DFT results

PBEsol run on Co2GaGe2 in P-3m1, (0001) surface, 14.1 Å film finished: γ_surf = 1.3 J m-2
PBEsol run on MnSc2Mg2S6 in No. 12, (110) face, 10.4 Å film finished: γ_surf = 0.8 J m-2
PET-OMat-S (machine-learned potential) run on Y3Au5 in P-62m, (10-10) surface, 12.6 Å film finished: γ_surf = 1.1 J m-2
PET-MAD-S 1.6 (machine-learned potential) run on pyrite-type magnesium dioxide, (110) face, 5.1 Å film finished: γ_surf = 2.1 J m-2
PBEsol run on Al5Co3Ru2 in No. 123, (110) face, 8.2 Å film finished: γ_surf = 2.5 J m-2
LDA run on CuMgAs in No. 156, (11-20) face, 6.2 Å film (remark: doubtful: it includes the strain energy of another functional's geometry) finished: γ_surf = 0.8 J m-2
WC run on LiTlSe2 in I-42d, (110) surface, 6.3 Å film (remark: doubtful: it includes the strain energy of another functional's geometry) finished: γ_surf = 0.4 J m-2
r2SCAN+SOC run on NiPdCo2 in No. 187, (11-20) face, 3.8 Å film (remark: doubtful: it includes the strain energy of another functional's geometry) finished: γ_surf = 2.0 J m-2
r2SCAN run on Zn2Mg2Sr in No. 139, (100) face, 8.8 Å film finished: γ_surf = 0.8 J m-2
optB88-vdW run on CuZr6Te2 in No. 189, (10-10) face, 6.6 Å film (remark: doubtful: it includes the strain energy of another functional's geometry) finished: γ_surf = 1.3 J m-2
r2SCAN run on NbRb2Cl6 in No. 225, (111) face, 5.7 Å film finished: γ_surf = 0.1 J m-2
SCAN+rVV10 run on MgCoGe in P4/nmm, (100) surface, 17.3 Å film (remark: doubtful: it includes the strain energy of another functional's geometry) finished: γ_surf = 1.8 J m-2
HSE06 run on Ni5Pt6P in No. 71, (010) face, 10.4 Å film (remark: doubtful: it includes the strain energy of another functional's geometry) finished: γ_surf = 2.1 J m-2
LDA run on Sr2CoWO6 in I4/m, (100) surface, 5.5 Å film (remark: not the ground state; doubtful: it includes the strain energy of another functional's geometry) finished: γ_surf = 1.2 J m-2
PBEsol run on Na3BrI2 in No. 139, (110) face, 12.6 Å film finished: γ_surf = 0.1 J m-2
r2SCAN run on FeHfGe in No. 129, (001) face, 6.2 Å film finished: γ_surf = 1.1 J m-2
LDA run on TiCuAl in P-6m2, (11-20) surface, 4.2 Å film (remark: doubtful: it includes the strain energy of another functional's geometry) finished: γ_surf = 2.0 J m-2
vdW-DF-C09 run on Ir2RuW3 in No. 123, (101) face, 5.4 Å film (remark: doubtful: it includes the strain energy of another functional's geometry) finished: γ_surf = 3.8 J m-2
PBEsol run on ScAgTe2O8 in Cmmm, (010) surface, 7.1 Å film finished: γ_surf = 0.2 J m-2
PBEsol run on AuSrP in No. 109, (100) face, 4.3 Å film finished: γ_surf = 0.9 J m-2
SevenNet-0 (machine-learned potential) run on Ag2Au2La in No. 139, (100) face, 10.0 Å film finished: γ_surf = 0.9 J m-2
r2SCAN+D3(BJ) run on Pd2YMg in No. 123, (110) face, 4.8 Å film finished: γ_surf = 1.3 J m-2
r2SCAN run on KNaCd2Sb2 in P-3m1, (11-20) surface, 4.8 Å film finished: γ_surf = 0.4 J m-2
SevenNet-0 (machine-learned potential) run on AlCu2Ca in No. 160, (11-20) face, 4.2 Å film finished: γ_surf = 0.9 J m-2
r2SCAN run on MnPtAl in P63/mmc, (11-20) surface, 8.6 Å film (remark: doubtful: it includes the strain energy of another functional's geometry) finished: γ_surf = 1.7 J m-2
r2SCAN run on Fe4Mo in No. 87, (110) face, 13.5 Å film (remark: doubtful) finished: γ_surf = 2.8 J m-2
SG4 run on Cd2HgSe2Te in Cm, (010) surface, 11.0 Å film (remark: doubtful: it includes the strain energy of another functional's geometry) finished: γ_surf = 0.2 J m-2
LDA run on CdLi2Sb in No. 225, (110) face, 9.5 Å film finished: γ_surf = 0.7 J m-2
PET-OMat-S (machine-learned potential) run on Co6TaSi6 in No. 191, (10-11) face, 10.9 Å film finished: γ_surf = 2.0 J m-2
HSEsol run on In3Au3Sb in No. 148, (11-20) face, 8.3 Å film (remark: doubtful: it includes the strain energy of another functional's geometry) finished: γ_surf = 0.3 J m-2
PBEsol run on Ag2In3 in P4/mbm, (100) surface, 3.7 Å film finished: γ_surf = 0.7 J m-2
WC run on In4Ag in No. 87, (100) face, 3.4 Å film (remark: doubtful: it includes the strain energy of another functional's geometry) finished: γ_surf = 0.6 J m-2